First-principles data

Mg2Si2AsP3 (space group C2), Mg vacancy, in the growth that favours it most
functional: r2SCAN with HSE06 band edges
E_form at the VBM (q = -1): 3.44 eV
E_form at the VBM (q = -2): 4.41 eV

ClI2PbTl (space group Cmcm)
functional: r2SCAN+rVV10
heat of formation: -0.9 eV/atom

N12P6SZn4 (space group I-43m), interstitial N
functional: r2SCAN with HSE06 band edges
remark: further charges may be stable
zero-phonon line energy E_ZPL for capture of a hole by the defect with charge -1: 3.15 eV
Franck–Condon relaxation energy on hole trapping by the -1 charge state: 0.51 eV
mean phonon energy ħω for hole capture at q = -1: 63 meV
classical NMP hole-capture barrier (initial charge state -1): 3.39 eV
PL peak position for radiative hole capture by the -1 charge state: 2.64 eV
luminescence band width at 300 K for capture of a hole by the defect with charge -1: 0.46 eV

(0001) CoF6Mo surface (space group R-3), top layer 3 F, then Mo, from the bulk band edges
functional: r2SCAN+U
IP: 7.8 eV

(20-1) α-CoO6V2 surface (space group C2/m), top layer O, then V
functional: r2SCAN+U
height of occupied surface states above the valence-band maximum (VBM): 0.15 eV
direction-averaged surface stress (tensile positive): -0.4 N/m

chalcopyrite BCuSe2 (space group I-42d), As-on-Se substitution, under the most favorable growth conditions for the defect
functional: r2SCAN with HSE06 band edges
defect formation energy E^f for a mid-gap Fermi level: 0.38 eV

(110) F6HfK2 surface (space group Fm-3m), top layer 2 F, then K2HfF2, from the bulk band edges
functional: HSE06
IP: 10.4 eV

Ca3Zn4In2 (space group C2/m), (010) surface, ending in Ca3Zn4In2 over Ca3Zn4In2
functional: r2SCAN
surface relaxation Δz of the outer Ca atoms (relative to the slab center, outward positive): -0.04 Å
surface relaxation Δz of the outer In atoms (relative to the slab center, outward positive): 0.22 Å

(001) Ba2IrO6Sr surface (space group C2/m), top layer half a layer of Sr, then O, from the bulk band edges
functional: r2SCAN
EA: 1.6 eV

(10-10) Mg3PtY3Zn2 surface (space group P-62m), top layer Y, then Zn
functional: r2SCAN
surface relaxation Δz of the outer Y atoms (relative to the slab center, outward positive): -0.16 Å

(02-21) Te surface (space group R-3), top layer Te, then Te and Te, from the bulk band edges
functional: r2SCAN+rVV10
IP: 4.7 eV
expt.: Te (P3121): ionisation energy 4.9 eV (photoemission threshold)

(001) orthorhombic O3PbSr surface (space group Pnma), top layer 2 O, then O
functional: r2SCAN
γ_surf: 1.0 J/m^2